First-principles data

Compound, Space group, System, Functional, Remark, Result
(110) AlYSi surface, "I41md, #109", 5.7 Å slab, SOGGA, doubtful: it includes the strain energy of another functional's geometry, E_surf 1.4 J/m2
(110) V5Sb4 surface, "I4/m, #87", 20.7 Å slab, optPBE-vdW, doubtful: it includes the strain energy of another functional's geometry, E_surf 0.6 J/m2
Zn2Ru2YC, "P4/mmm, #123", "neutral H in an interstitial position (H_i), cell size N_atoms = 24", OFR2, -, DOS within ~0.4 eV of EF 0.434 states/eV per atom
(10-10) Au2Nb surface, "P6/mmm, #191", 16.0 Å slab, hybrid DFT (HSE06), -, DOS within ~0.2 eV of EF 0.457 states/eV per atom
(110) NiPt3 surface, "Pmmm, #47", 4.4 Å slab, HSE12, doubtful: it includes the strain energy of another functional's geometry, E_surf 1.6 J/m2
AuCa2Sr, "P4/mmm, #123", -, DFT (r2SCAN), -, unit-cell parameter a 3.740 angstrom; lattice constant c 9.966 angstrom
Pd6Ba2BAs, "C2/m, #12", "neutral Pd vacancy (VPd), 30 atoms per supercell, pure elements as reference", r2SCAN+SOC, doubtful: it includes the strain energy of another functional's geometry, formation enthalpy 0.9 eV
HgAgLiBr4, "I-4, #82", -, PBEsol0, -, bulk modulus K 13 GPa
Al5Ti4, "I4/mmm, #139", "neutral Al vacancy (VAl) (next to 6 Al and 6 Ti), aluminum-rich, 27 atoms/cell", DFT (r2SCAN), -, formation enthalpy 2.2 eV
hexagonal gadolinium oxide, -, "substitutional Ce on the Gd site (CeGd), 1 in every 12 substituted", PET-OMat-S (machine-learned potential), -, substitution energy E_sub 0.2 eV
Ni2Nb3, "I4/mmm, #139", -, DFT (PBEsol), -, volume per atom 15 Å³ per atom
Ir4Cu3O12, Im-3, "neutral Cu vacancy, 38-atom cell", DFT (PBEsol), -, DOS within ~0.4 eV of EF 0.815 states/eV per atom
Mg2Cd3Te5, C2, "(100) surface, 20.4 Å film", PET-OMAD-S (machine-learned potential), -, E_surf 0.5 J/m2
MnCu3N, Pm-3m, -, DFT (PBEsol), -, volume per atom 11 Å³ per atom
(10-10) PbZnF6 surface, "R-3, #148", 7.6 Å slab, PET-MAD-S 1.6 (machine-learned potential), -, E_surf 0.7 J/m2
Nb5Ta2, "I4/mmm, #139", "neutral Nb vacancy (VNb) (site 3 of 3), niobium-rich, 35 atoms/cell", PET-OMAD-S (machine-learned potential), -, formation enthalpy 2.7 eV
ordered Hf0.5Ti0.5In0.5Al0.5, "P4mm, #99", -, OFR2, -, DOS within ~0.4 eV of EF 0.738 states/eV per atom
Mn2CdBr6, "C2/m, #12", "nanosheet, 1-layer", DFT (LDA), -, maximum site-projected spin moment 4.331 μ_B
(100) NiSr2O3Cl surface, "P4/nmm, #129", 7.6 Å slab, DFT (LDA), -, DOS within ~0.2 eV of EF 0.384 states/eV per atom; spin polarisation near the Fermi level 3.26 %; maximum site-projected spin moment 0.710 μ_B
H6AlO4Br, C2/c, "S substituting for Br, 1 in 4", DFT (r2SCAN), -, substitution energy E_sub 2.9 eV
CoRu, "P3m1, #156", -, PBEsol+SOC, -, DOS within ~0.4 eV of EF 1.165 states/eV per atom; maximum site-projected spin moment 1.493 μ_B; largest magnitude of the atomic orbital moment μL 0.080 μ_B
Sn2TiPb3O9, "P3m1, #156", "neutral Pb vacancy (VPb) (site 1 of 3), 30 atoms per supercell, pure elements as reference", DFT (r2SCAN), -, formation enthalpy 5.5 eV
(110) AgPdZrMg surface, "F-43m, #216", 13.9 Å slab, hybrid DFT (HSE06), -, calculated electronic band gap 0.0 eV
ordered Ga0.8Al0.2P0.6As0.4, "Cm, #8", "neutral Ga vacancy (VGa) (site 4 of 4), 30 atoms per supercell, pure elements as reference", DFT (LDA), doubtful: it includes the strain energy of another functional's geometry, formation enthalpy 4.3 eV